Calculated properties

Compound & Space group & Case & Functional & Remark & Result & experiment \\
\hline
Hg3As2 & Pn-3m & - & PET-MAD-S 1.6 (machine-learned potential) & - & lowest optical phonon at the zone centre (negative if imaginary) -49.21 cm⁻¹ & - \\
trigonal ordered CdS₀.₅Te₀.₅ & P3m1, no. 156 & (0001) biaxial strain, ε = +3% & MACE-MPA-0 (machine-learned potential) & - & lowest optical phonon at the zone centre (negative if imaginary) 34.28 cm⁻¹ & - \\
hexagonal lanthanum oxysulfide & P3̄m1, no. 164 & - & MACE-MPA-0 (machine-learned potential) & - & lowest optical phonon at the zone centre (negative if imaginary) 86.30 cm⁻¹ & - \\
high cristobalite (silica) & - & +2.4% axial strain in the [111] direction & Vashishta (force field) & - & lowest optical phonon at the zone centre (negative if imaginary) -155.6 cm⁻¹ & - \\
orthorhombic TaWN₂ & Pmm2, no. 25 & (010)-plane biaxial strain: +1%, cell clamped out of plane & MACE-MPA-0 (machine-learned potential) & - & lowest optical phonon at the zone centre (negative if imaginary) 109.6 cm⁻¹ & - \\
HfTaSe₄ & - & sheet, biaxial in-plane strain ε = -1.5% & PBE & - & lowest optical phonon at the zone centre (negative if imaginary) 66.22 cm⁻¹ & - \\
orthorhombic ordered Ge₀.₄Sn₀.₆O₂ & Cmmm, no. 65 & - & MACE-MPA-0 (machine-learned potential) & - & lowest optical phonon at the zone centre (negative if imaginary) 74.06 cm⁻¹ & - \\
matlockite (PbFCl) & - & at a pressure of 6 GPa & PBEsol & - & lowest optical phonon at the zone centre (negative if imaginary) 57.33 cm⁻¹; mean electronic relative permittivity 5.038; long-wavelength refractive index (mean over directions) 2.244; birefringence (extraordinary less ordinary index) -0.137 & PbFCl (matlockite, P4/nmm) at ambient pressure: refractive index = 2.1 (at 589 nm) \\
L10 NiFe & P4/mmm & -0.75% uniaxial strain along [001] & EAM (force field) & - & lowest optical phonon at the zone centre (negative if imaginary) 384.6 cm⁻¹ & - \\
hexagonal AlBNAs & P6̄m2, no. 187 & - & PET-MAD-S 1.6+D3(BJ) (machine-learned potential) & doubtful: it relaxed to a cell whose proportions differ from the given one's by over 8% & lowest optical phonon at the zone centre (negative if imaginary) 37.73 cm⁻¹ & - \\
NbMoCN & P3m1 & - & PBE & - & lowest optical phonon at the zone centre (negative if imaginary) 209.6 cm⁻¹ & - \\
tetragonal SrTiN₂ & P4/nmm, no. 129 & at a pressure of 10 GPa & PBEsol & - & lowest optical phonon at the zone centre (negative if imaginary) 120.3 cm⁻¹ & - \\
tetragonal RuIrCo₂ & P4/mmm, no. 123 & at the lattice parameters of TaIrCo₂ & PET-OMat-S (machine-learned potential) & - & lowest optical phonon at the zone centre (negative if imaginary) 113.5 cm⁻¹ & - \\
ReO3-type tungsten trioxide & - & - & PBE & - & lowest optical phonon at the zone centre (negative if imaginary) -289.0 cm⁻¹ & - \\
trigonal Al₃AsP₂ & P3m1, no. 156 & - & LDA & - & lowest optical phonon at the zone centre (negative if imaginary) 78.16 cm⁻¹ & - \\
L12 Pd3Au & Pm-3m & - & PBEsol & - & lowest optical phonon at the zone centre (negative if imaginary) 129.1 cm⁻¹ & - \\